monoclinic TiCu<sub>9</sub>In<sub>2</sub> (C2/m), point defect V<sub>In</sub><sup>×</sup>, supercell size: 36 atoms, reference: pure elements; r²SCAN; E<sub>form</sub>: 1.3 eV
rhombohedral tin sesquiselenide (Sn<sub>2</sub>Se<sub>3</sub>) (R-3m), point defect V<sub>Sn</sub><sup>×</sup>, 35-atom supercell, Sn-rich conditions; PET-OMAD-S (machine-learned potential) (remark: doubtful: it includes the strain energy of another functional's geometry); E<sub>form</sub>: 1.8 eV
Pd4Ag (R-3m), neutral Ag vacancy, 35-atom cell, Pd-rich; PET-MAD-S 1.6 (machine-learned potential); E<sub>form</sub>: 1.1 eV
tetragonal NpGe<sub>3</sub> (P4/mmm), point defect V<sub>Np</sub><sup>×</sup>, 32-atom supercell, Ge-rich conditions; HSE06 (remark: doubtful: it includes the strain energy of another functional's geometry); E<sub>form</sub>: 2.6 eV